DFT results

Within DFT (PBEsol), monoclinic HfTiSi<sub>6</sub>O<sub>16</sub> (#5) is found to have an average distance d<sub>avg</sub> from Ti to the 4 nearest atoms of 1.800 angstrom and an average distance d<sub>avg</sub> from Hf to the 4 nearest atoms of 1.934 angstrom. Within DFT (PBE), TiSiN2O (Cc) is found to have an average distance d<sub>avg</sub> from Ti to the 4 nearest atoms of 1.898 angstrom.